Computed values

With r2SCAN ΔSCF on r2SCAN+rVV10 geometries, we obtain for an F atom (in C4F5; bonded to C; F-C 1.36 Å) of reacted hexafluorobutadiene (split into C4F5 (on Si) and F (on Si)) on OH/H-terminated Si(100)-(2×1) (one of each per dimer, all OH on the same side of the dimer row) (coverage 0.85 per nm²) (remark: not checked against measurements; the surface is metastable, as it has a lower form; other products may be lower) a F 1s BE shift from gas-phase C4F6 F bonded to C with a 1.35 Å F–C bond of -1.96 eV, an initial-state part of the F 1s shift (relative to F bonded to C in gaseous C4F6, F-C 1.35 Å) of -0.30 eV and a final-state (screening) part of the F 1s shift (relative to F bonded to C in gaseous C4F6, F-C 1.35 Å) of -1.66 eV.